DFT-LDA gives As_Te (site 8 of 8) in ordered W0.75Mo0.25Te2 (Pm) (1 in every 16 substituted) a density of states within about 0.4 eV of the Fermi level of 0.313 states/eV per atom.
r2SCAN meta-GGA predicts that a (010)-oriented CsNC surface (Amm2) (17.2 Å thick layer) has an ionization potential of 6.00 eV.